Simulation summary

With r2SCAN-D4//ωB97X-D3(BJ), we obtain for the gas-phase ion-pair formation e⁻ + WHF4 → WF4⁺ + H⁻ + e⁻ (remark: not checked against measurements) a 0 K thermochemical threshold energy of 10.44 eV.

Calculations on the gas-phase ion-pair formation e⁻ + EtNH2 → NHEt⁺ (rearranged) + H⁻ + e⁻ (parent molecule: ethylamine) with B2GP-PLYP-D3(BJ)//ωB97X-D3(BJ) (remark: not checked against measurements) yield a 0 K thermochemical threshold energy of 8.92 eV.

With PBE0-D3(BJ)//ωB97X-D3(BJ), we obtain for the gas-phase dissociative electron attachment e⁻ + MoCl(OMe) → MoCl⁻ + OCH3 (remark: not checked against measurements; a ground state's spin is unsure) a 0 K thermochemical threshold energy of 2.27 eV.

Calculations on the gas-phase reaction e + AuF₂ → AuF + F⁺ + 2e with ωB97M-V//ωB97X-D3(BJ) (remark: not checked against measurements; includes a large, rough spin-orbit shift) yield a 0 K thermochemical threshold energy of 20.41 eV.

Calculations on the gas-phase dissociative ionization e⁻ + B(OH)2 → B(OH)⁺ + OH + 2 e⁻ with PBE0-D3(BJ)//ωB97X-D3(BJ) (remark: not checked against measurements) yield a 0 K thermochemical threshold energy of 13.87 eV.

With r2SCAN-D4//ωB97X-D3(BJ), we obtain for the reaction CHF₂CN(g) + e⁻ → CHFCN⁺(g) + F⁻(g) + e⁻ (parent molecule: difluoroacetonitrile) (remark: not checked against measurements) a 0 K thermochemical threshold energy of 10.99 eV.

Calculations on the gas-phase ion-pair formation e⁻ + GeMe2Et → GeMeEt⁺ + CH3⁻ + e⁻ with B2GP-PLYP-D3(BJ)//ωB97X-D3(BJ) (remark: not checked against measurements) yield a 0 K thermochemical threshold energy of 9.75 eV.

With ωB97M-V//ωB97X-D3(BJ), we obtain for TaFCl₃⁻ formation by electron attachment to gas-phase TaFCl₄ with loss of a neutral chlorine atom (remark: not checked against measurements; far from the other functionals; spin-contaminated) a 0 K thermochemical threshold energy of 1.76 eV.

Calculations on the gas-phase dissociative ionization e⁻ + GaMePh → GaPh⁺ + CH3 + 2 e⁻ with ωB97M-V//ωB97X-D3(BJ) (remark: not checked against measurements) yield a 0 K thermochemical threshold energy of 9.02 eV.

With r2SCAN-D4//ωB97X-D3(BJ), we obtain for the gas-phase dissociative ionization e⁻ + Si(OtBu)3 → Si(OtBu)2⁺ + OtBu + 2 e⁻ (remark: not checked against measurements) a 0 K thermochemical threshold energy of 10.63 eV.

With r2SCAN-D4//ωB97X-D3(BJ), we obtain for the gas-phase dissociative electron attachment e⁻ + YH2 → YH + H⁻ (remark: not checked against measurements) a 0 K thermochemical threshold energy of 2.31 eV.

Calculations on the gas-phase ion-pair formation e⁻ + InMe2Et → InMe2⁺ + C2H5⁻ + e⁻ with r2SCAN-D4//ωB97X-D3(BJ) (remark: not checked against measurements) yield a 0 K thermochemical threshold energy of 8.50 eV.